{"formula": "MnBiO4", "sg": "I41/amd", "xc": "r2SCAN+rVV10", "maximum local spin moment [Bohr magnetons]": 1.609}
{"formula": "MgVO3", "sg": "Cmcm", "case": "Mo substituting for V, 1 in 6", "xc": "DFT (r2SCAN)", "cell parameter a [Å]": 5.265, "b-axis length [Å]": 10.16, "c-axis lattice parameter [Å]": 5.241, "average distance from the dopant atom to the nearest neighboring atom [Å]": 1.721, "lattice volume change on a per-atom basis [%]": 1.173}
{"formula": "Ti3Cr2Si3", "sg": "P63/mcm", "case": "neutral H interstitial, 32-atom cell, from the pure elements", "xc": "MACE-MPA-0 (machine-learned potential)", "E_f [eV]": -0.53}
{"formula": "ordered Mg0.25Zn0.75Se0.5Te0.5", "sg": "P3m1", "case": "Fe replacing Zn (next to 1 Se and 3 Te), 1 out of 12", "xc": "DFT (r2SCAN)", "cell spin magnetic moment [Bohr magnetons]": 4, "maximum local spin moment [Bohr magnetons]": 3.400}
{"formula": "ordered ScAs0.375P0.125Sb0.5", "sg": "I4/mmm", "xc": "DFT (PBEsol)", "polycrystalline longitudinal elastic wave velocity vl [km s⁻¹]": 5.229, "polycrystalline shear wave velocity [km s⁻¹]": 2.959, "elastic Debye temperature θD [K]": 349.7}
{"formula": "Ti3AuH3", "sg": "Pm-3n", "case": "Bi substituting for Ti, 1 in 12", "xc": "hybrid DFT (HSE06)", "density of states within about 0.4 eV of the Fermi energy [states/eV per atom]": 0.384}
{"formula": "Nb3Sb2Te5", "sg": "I-43m", "case": "Bi replacing Te (4-fold site), 1 out of 20", "xc": "N12", "remark": "doubtful: it includes the strain energy of another functional's geometry", "energy of substitution [eV]": 1.25}
{"formula": "Ni3Ag3TeO8", "sg": "C2/m", "case": "neutral vacant O site (next to 2 Ni and 1 Te), simulation box of 30 atoms", "xc": "DFT (PBEsol)", "density of states within about 0.4 eV of the Fermi energy [states/eV per atom]": 0.377, "cell spin magnetic moment [Bohr magnetons]": 6.004, "maximum local spin moment [Bohr magnetons]": 1.465}
{"formula": "VPbAsO6", "sg": "P312", "xc": "r2SCANh", "theoretical maximum gap around the Fermi energy [eV]": 1.268, "theoretical electronic gap between occupied and empty levels [eV]": 1.268}
{"formula": "NbTe5", "sg": "Cmcm", "case": "Sb substituting for Nb, 1 in 6", "xc": "TM", "density of states within about 0.4 eV of the Fermi energy [states/eV per atom]": 0.407}
{"formula": "AuV4C3", "sg": "P63/mmc", "xc": "hybrid DFT (HSE06)", "K0 [GPa]": 255}
{"formula": "Ni5CuSc2Ge", "sg": "Cm", "xc": "DFT-LDA", "remark": "doubtful: it includes the strain energy of another functional's geometry", "E_form [eV atom⁻¹]": -0.43}